Simulation summary

compound & symmetry & case & method & substitution energy [eV] \\
\hline
FeSi2 & Cmce & W substituting for Fe (site 2 of 2), 1 in 8 & PBEsol & 2.34 \\